First-principles data

According to rev-vdW-DF2, the reaction HfH(cyclo[CCHCHCHCH])(NH)Cl* → HfH(cyclo[CCHCHCHCH])Cl* + NH* on Hf/N-terminated HfN(100) has a Hf-N bond length in the transition state (breaking bond) of 3.32 angstrom, a ν_imag of the transition state (magnitude, slab frozen) of 259 cm-1, a net atomic Bader charges summed over the adsorbate in the transition state of -1.69 e and a ZPE correction to the forward barrier of 0.03 eV.